{"formula": "Zn2PBr", "sg": "P3m1", "case": "two-dimensional crystal, 2L", "xc": "PBEsol+D3(BJ)", "remark": "doubtful", "ionization potential [eV]": 4.29}
{"formula": "In4AsN3", "sg": "P-43m", "xc": "SevenNet-l3i5 (machine-learned potential)", "highest zone-centre vibration of the computed cell [cm⁻¹]": 453.1, "energy of mixing from InAs and InN in the F-43m structure [meV/atom]": 144.4}
{"formula": "Si13C3", "sg": "Pm", "case": "neutral Si self-interstitial (Si_i), periodic cell with 32 atoms", "xc": "r²SCAN", "density of states within about 0.4 eV of the Fermi level [states/eV per atom]": 0.185}
{"formula": "Ag", "sg": "Fm-3m", "case": "(001) surface, 8.1 Å film", "xc": "GGA-PBE", "remark": "doubtful: it includes the strain energy of another functional's geometry", "surface energy [J/m2]": 0.79, "lab value": "Ag (Fm-3m): mean surface energy = 1.14 J/m²"}
{"formula": "GaB5As6", "sg": "Cm", "case": "Ge incorporated on the As sublattice (GeAs) (site 5 of 6), site fraction 1/18", "xc": "r²SCAN+D3(BJ)", "substitution energy [eV]": 0.72}
{"formula": "In3Al2As3Sb2", "sg": "Cm", "case": "neutral In self-interstitial (In_i), 30-atom simulation cell, with respect to the elemental phases", "xc": "MACE-MPA-0 (machine-learned potential)", "formation energy [eV]": 1.72}
{"formula": "Ge3Si13", "sg": "R3m", "case": "C incorporated on the Ge sublattice (CGe) (site 3 of 3), site fraction 1/6", "xc": "r²SCAN", "calculated widest gap near the Fermi level [eV]": 0.231, "calculated gap between filled and empty levels [eV]": 0.231}
{"formula": "As4P3Br3", "case": "sheet", "xc": "MS2", "remark": "doubtful", "ionization potential [eV]": 5.62}
{"formula": "hafnium tin sulfide (HfSnS4)", "sg": "C2/m", "case": "two-dimensional crystal, 1 ML", "xc": "PBE+D3(BJ)", "calculated smallest direct gap [eV]": 1.034}
{"formula": "In5GaP2As4", "sg": "Pm", "xc": "MACE-MPA-0 (machine-learned potential)", "shear modulus (Hill average) [GPa]": 24.24, "Young's modulus (Hill average) [GPa]": 63.68, "Poisson's ratio (Hill average)": 0.313, "Vickers hardness (empirical estimate) [GPa]": 3.660, "longitudinal speed of sound in a polycrystal [km/s]": 4.208, "transverse speed of sound in a polycrystal [km/s]": 2.194}
{"formula": "HfMoN2", "sg": "P-6m2", "case": "(11-20) surface, 7.4 Å film", "xc": "GGA-PBEsol", "surface energy [J/m2]": 1.76}
{"formula": "NbCo3", "sg": "P63/mmc", "case": "W substituting for Nb, 1 in 6", "xc": "WC", "remark": "doubtful: the average over energy may be far from the value at the Fermi level itself, and can even change the other way", "density of states within about 0.4 eV of the Fermi level [states/eV per atom]": 1.060}
{"formula": "gallium aluminum oxide (GaAlO3)", "case": "Zn incorporated on the Ga sublattice (ZnGa) in a sheet, site fraction 1/7", "xc": "GGA-PBEsol", "net spin moment of the cell [μB]": 1, "largest spin moment on one atom [μB]": 0.113}
{"formula": "tantalum niobium nitride (TaNbN2)", "sg": "Imm2", "case": "neutral missing Ta atom (VTa), periodic cell with 32 atoms", "xc": "PW91", "density of states within about 0.4 eV of the Fermi level [states/eV per atom]": 0.214}
{"formula": "SrCuNiAs2", "sg": "I-4m2", "case": "(100) surface, 6.2 Å film", "xc": "PET-OMat-S (machine-learned potential)", "surface energy [J/m2]": 0.80}
{"formula": "AlB2-type HfB2", "case": "(11-20) face, 4.7 Å slab", "xc": "GGA-PBEsol", "surface energy [J/m2]": 3.85}